DFT results

We ran r2SCAN on the recoil ejection of F from the surface of (100)-oriented molybdenum with 5.1 × 10¹⁴ fluorine atoms/cm² added to its bare surface (PKA: outermost F with 2 F–Mo bonds to the surface, direction: outward normal, cell: 0.79 nm², temperature: 0 K) and found that its pre-kick mean F-Mo bond length to the surface is 2.14 Å, its Bader effective charge of the struck fluorine atom before momentum transfer is -0.69 e and its mean Bader charge on the bonded Mo neighbors before the kick is 0.24 e.